Calculated properties

CaCu5-type LaNi$_5$
functional: r2SCAN+SOC
density of electronic states g(E) within roughly 0.2 eV on either side of the Fermi level: 0.702 states/eV per atom
largest on-site spin moment: 0.423 μ_B
largest single-atom μ$_{orb}$ (magnitude): 0.030 μ_B

Pb2Hg2SSe3 [Cm]
functional: GGA-PBEsol
remark: doubtful
length of lattice vector a: 14.10 angstrom

Ru$_3$Mo$_4$ [I4/mmm], at the lattice parameters of W$_3$Mo$_4$
functional: r²SCAN
nearest-neighbor distance averaged over all atoms: 2.654 angstrom
⟨d⟩ from the Ru site to its 8 NNs: 2.768 angstrom

LaPdCuZn [R3m], biaxially strained by -1% in the (0001) plane
functional: HSE
calculated bandgap: 0.00 eV

Ba$_2$SnSeS$_6$ [Pmn2$_1$]
functional: GGA-PBEsol
mean atomic volume: 24.4 Å^3/atom

C$_2$F$_6$Zn [P2$_1$/c], pressurized to 2 GPa
functional: r2SCAN+rVV10
remark: doubtful
m$_h$* (harmonic average over directions): 3.321 m0

LiCrTe$_2$ [P$\bar{3}$m1], moments aligned in the same direction
functional: r²SCAN
mean atomic volume: 23.5 Å^3/atom

Ti$_3$Co$_2$Cu [P4/mmm], shear strain of +2.25% between the [001] and [100] directions
functional: r²SCAN
calculated bandgap: 0.00 eV